DFT results

tetragonal ThSiO4 (110) covered by tetragonal K2PtCl4 (111) by r2SCAN+rVV10 with HSE06 band edges → VBO (K$_2$PtCl$_4$ − ThSiO$_4$) 1.78 eV, CBO (K$_2$PtCl$_4$ − ThSiO$_4$) -1.95 eV
Fm-3m RbBr(110) on Pnma LaYO3(001), fit 2 by r2SCAN+rVV10 with HSE06 band edges → VBO (RbBr − LaYO$_3$) -1.09 eV, CBO (RbBr − LaYO$_3$) -2.08 eV
cubic MgSe$_2$(110)/monoclinic HfS$_3$(001) heterointerface by r2SCAN+rVV10 with HSE06 band edges → VBO (MgSe$_2$ − HfS$_3$) 0.744 eV, CBO (MgSe$_2$ − HfS$_3$) 1.47 eV
P-3c1 Mg4Ta2O9(0001) on R-3c TeO3(10-11) by r2SCAN+rVV10 with HSE06 band edges → VBO (Mg$_4$Ta$_2$O$_9$ − TeO$_3$) 0.963 eV, CBO (Mg$_4$Ta$_2$O$_9$ − TeO$_3$) 3.70 eV
cubic LaAlO$_3$(110)/tetragonal SnO$_2$(100) heterointerface by r2SCAN+rVV10 with HSE06 band edges → VBO (LaAlO$_3$ − SnO$_2$) 0.856 eV, CBO (LaAlO$_3$ − SnO$_2$) 2.87 eV
F-43m CuCl(110) on I-42d CuInS2(110) by r2SCAN+rVV10 with HSE06 band edges → VBO (CuCl − CuInS$_2$) 0.00833 eV, CBO (CuCl − CuInS$_2$) 1.18 eV
cubic ZnSe(110)/tetragonal Bi$_2$O$_2$Se(103) heterointerface by r2SCAN+rVV10 with HSE06 band edges → VBO (ZnSe − Bi$_2$O$_2$Se) -0.00432 eV, CBO (ZnSe − Bi$_2$O$_2$Se) 1.39 eV
cubic AgCl(100)/cubic SrMnO$_3$(100) heterointerface by r2SCAN+rVV10 with HSE06 band edges → VBO (AgCl − SrMnO$_3$) 0.830 eV, CBO (AgCl − SrMnO$_3$) 1.24 eV